DFT results

We ran r²SCAN on Ni substituting for Zn in LaPdZnGe2 (space group I-4m2) (1 in 5) and found that its lattice constant a is 4.267 Å, its lattice constant c is 10.53 Å, its mean distance from the doped site to its 4 nearest neighbours is 2.407 Å and its change in volume per atom is -0.890 %.

When a neutral Ga vacancy (site 1 of 2) in In2GaP3 (space group R3) (24-atom cell) is calculated with HLE17 (remark: doubtful: the moment doesn't fit the electron count, so bands are partly filled on this k-mesh), the net spin moment of the cell is 2.627 μB and the largest spin moment on one atom is 0.375 μB.

We ran MS1 on a Bi substitutional on Cd (Bi$_{Cd}$) (site 3 of 4) in Cd$_4$Zn$_2$S$_3$Te$_3$ (space group P1) (on 1 of 8 sublattice sites) (remark: doubtful: it includes the strain energy of another functional's geometry) and found that its substitution energy is 2.14 eV.

When Sc2Al3Si2 (space group C2/m) is calculated with PBEsol, the bulk modulus is 101 GPa.